HSE06-D3(BJ)//r2SCAN+rVV10 gives the etch step (*O)3Si(OSi(CH3)3) + HF(g) + H2O(g) → (*O)2SiF(OSi(CH3)3) + *OH + H2O(g) (HF breaking the Si-O back bond, with H2O as the proton's relay) on amorphous SiO₂ bearing 2.1 trimethylsiloxy groups and 2.1 OH groups per nm² (scission of the 1.61 Å bond at the Si with starting Si-O bonds of 1.59, 1.61, 1.65 and 1.65 Å, in-plane cell area 1.45 nm²) (remark: not checked against measurements; a better way to the gas may need less; one patch of a glass that a learned potential made; one site of one small amorphous model) a desorption energy of the gaseous product of 0.44 eV.
HSE06 on r2SCAN geometries predicts that an O atom (bonded to 2 In and 1 Zn; 3.18 Å from the defect) at interstitial H (charge +1; as a hydroxyl; nearest metals In at 2.6 Å, Zn at 2.6 Å, In at 2.6 Å, In at 2.7 Å and In at 3.2 Å) in amorphous In-Zn-O with In:Zn = 1:1 (remark: such values missed their lab check; a learned potential made the glass) has a quadrupole coupling C_Q of ¹⁷O of 5.44 MHz.
optB88-vdW on rev-vdW-DF2 geometries predicts that an ordered monolayer of the amine C12H27N (R-NH2 → RNH2*, R = dodecyl) on bare GaN(10-10) (3.04 molecules per nm², 1 per cell) (remark: this kind of calculation missed its lab check; such changes were mostly too negative; protons moved, so the layer isn't quite the equation's product) has a change in work function on coating (the step in the vacuum level, with no band bending) of -0.74 eV.
r²SCAN gives Mg on B's site next to Mg on B's site in h-BN (P63/mmc) (at the measured lattice, charge 0, atom: Mg with 5 N at 1.95 to 2.43 Å and 2 B at 2.34 to 2.43 Å, part of the defect) a Bader charge of Mg (ground state) of 1.64 e.